Calculated properties

With DFT-r2SCAN, we obtain for NaLa₄AuO₈ in Cmmm a V/N of 15.2 Å³ per atom.
With r2SCAN+U+rVV10, we obtain for ZnMn3O7 in R-3 an electron eff. mass (ab plane) of 1.5 mₑ and a m_e* along c of 2.1 mₑ.